K2Pb2PSb [P3m1] | PBE | density: 4.951 g/cm3 | mean nearest-neighbour distance: 3.063 Å | unit-cell edge length a: 4.436 Å | c: 12.70 Å | average nearest-neighbor distance at the 3-coordinate Pb site: 2.910 Å
Ta4RuAl11 [C222] | LDA | density: 7.662 g/cm3 | mean nearest-neighbour distance: 2.678 Å | unit-cell edge length a: 5.371 Å | b-axis length: 8.388 Å | c: 10.79 Å | average nearest-neighbor distance at the 12-coordinate Ru site: 2.776 Å
rhombohedral SbAlNP [R3m] | PBE | density: 4.269 g/cm3 | mean nearest-neighbour distance: 2.144 Å | unit-cell edge length a: 3.976 Å | c: 16.52 Å | average nearest-neighbor distance at the 4-coordinate Sb site: 2.372 Å
tetragonal YPt2InAs [P4/nmm] | PBEsol | density: 10.96 g/cm3 | mean nearest-neighbour distance: 2.693 Å | unit-cell edge length a: 4.597 Å | c: 9.586 Å | average nearest-neighbor distance at the 4-coordinate As site: 2.482 Å
CuInCr2Se6 [R3] | PBEsol | density: 6.317 g/cm3 | mean nearest-neighbour distance: 2.486 Å | unit-cell edge length a: 6.416 Å | c: 16.73 Å | average nearest-neighbor distance at the 7-coordinate In site: 2.799 Å
tetragonal PbSi9 [I-4m2] | PBEsol | density: 3.541 g/cm3 | mean nearest-neighbour distance: 2.388 Å | unit-cell edge length a: 3.926 Å | c: 28.00 Å | average nearest-neighbor distance at the 4-coordinate Pb site: 2.592 Å
CSi7 [P3m1] | r2SCAN | density: 2.460 g/cm3 | mean nearest-neighbour distance: 2.183 Å | unit-cell edge length a: 3.649 Å | c: 12.21 Å | average nearest-neighbor distance at the 4-coordinate C site: 2.118 Å
hexagonal In2GaYTe6 [P-6m2] | PBEsol | density: 5.613 g/cm3 | mean nearest-neighbour distance: 2.884 Å | unit-cell edge length a: 4.744 Å | c: 17.51 Å | average nearest-neighbor distance at the 5-coordinate Y site: 2.862 Å